SevenNet-0 (machine-learned potential) run on hexagonal AgCuSn (P6̄m2) finished: lowest optical phonon at the zone centre (negative if imaginary) = 26.85 cm⁻¹
GGA-PBEsol run on tetragonal Au₄SbPBi₂ (I4̄) finished: lowest optical phonon at the zone centre (negative if imaginary) = 16.59 cm⁻¹
SevenNet-l3i5+D3(BJ) (machine-learned potential) run on orthorhombic LaSbS₂F₂ (Pmn2₁) finished: lowest optical phonon at the zone centre (negative if imaginary) = -88.81 cm⁻¹
HSEsol run on delafossite AgInO₂ (R3̄m), +2.4% [11̄00] uniaxial strain, lateral dimensions fixed finished: lowest optical phonon at the zone centre (negative if imaginary) = 85.51 cm⁻¹
GGA-PBEsol run on monoclinic NaAgGa₂S₂Te₂ (C2) finished: lowest optical phonon at the zone centre (negative if imaginary) = 40.99 cm⁻¹
r²SCAN run on YHgO6I (P312) finished: lowest optical phonon at the zone centre (negative if imaginary) = -32.72 cm⁻¹, mean electronic relative permittivity = 4.040, long-wavelength refractive index (mean over directions) = 2.010, birefringence (extraordinary less ordinary index) = -0.145
GGA-PBEsol run on BeCdGeS3O (P1), -1% biaxial strain in the (010) plane finished: lowest optical phonon at the zone centre (negative if imaginary) = 81.08 cm⁻¹, mean electronic relative permittivity = 6.007, long-wavelength refractive index (mean over directions) = 2.451
HISS run on tetragonal TaZnGaMg (I4̄m2) finished: lowest optical phonon at the zone centre (negative if imaginary) = 118.3 cm⁻¹
GGA-PBEsol run on orthorhombic Ti₃WPd₂ (Cmmm), at 4.5 GPa finished: lowest optical phonon at the zone centre (negative if imaginary) = 105.3 cm⁻¹
HSE12s run on cubic Ti₃Ir (Fm3̄m) finished: lowest optical phonon at the zone centre (negative if imaginary) = 175.4 cm⁻¹
r²SCAN run on MgZn4S4Se (R3m), +3% biaxial strain in the (0001) plane, other dimensions held finished: lowest optical phonon at the zone centre (negative if imaginary) = 44.76 cm⁻¹, mean electronic relative permittivity = 5.244, long-wavelength refractive index (mean over directions) = 2.290, birefringence (extraordinary less ordinary index) = -0.047
PET-OMAD-S (machine-learned potential) run on NaAgS (P4/nmm) finished: lowest optical phonon at the zone centre (negative if imaginary) = 46.00 cm⁻¹
GGA-PBEsol run on orthorhombic Ge₂Sn₄SiC (Amm2), -1.6% uniaxial deformation along [100] finished: lowest optical phonon at the zone centre (negative if imaginary) = 38.19 cm⁻¹
r²SCAN run on tetragonal BeCdSi₂As₄ (I4̄), -2.25% uniaxial deformation along [001] finished: lowest optical phonon at the zone centre (negative if imaginary) = 77.64 cm⁻¹
optB88-vdW run on tetragonal AgGa₃As₂Se₂ (P4̄m2) finished: lowest optical phonon at the zone centre (negative if imaginary) = -63.30 cm⁻¹
GGA-PBEsol run on monoclinic AlB₃N₃As (Pm) finished: lowest optical phonon at the zone centre (negative if imaginary) = 106.1 cm⁻¹